## reaction Mo((CH3)3CN)2(N(CH3)2)2* → Mo((CH3)3CN)2(N(CH3)2)* + N(CH3)2* on Si-terminated Mo3Si(110)
harmonic transition-state theory on optB88-vdW//rev-vdW-DF2 results
remark: the same calculation in rev-vdW-DF2 missed its lab check on barriers; the barrier may be far too high, as the path may not begin at the reactant's lowest pose
log10 of the forward rate constant in s⁻¹ (200 °C): 6.5
log10 of the forward rate constant in s⁻¹ (300 °C): 7.7
log10 of the forward rate constant in s⁻¹ (400 °C): 8.6
log10 of the backward rate constant in s⁻¹ (300 °C, per site at unit coverages): 0.1
log10 of the reaction probability per collision from the gas (300 °C): 0.0

## Si(001)-(2×1) slab with the remaining surface sites passivated by hydrogen, band of the antisymmetric B-H stretch of BH2 bonded to Ge and Si (one mode per cell) at the reacting site after the step B2H6(g) → BH3* + BH3(g) (at the two atoms of one dimer (bare Si and bare Ge)), simulation cell of 2.4 nm²
GGA-PBEsol results
remark: the product may have lower forms
mean length of the stretching bonds: 1.208 Å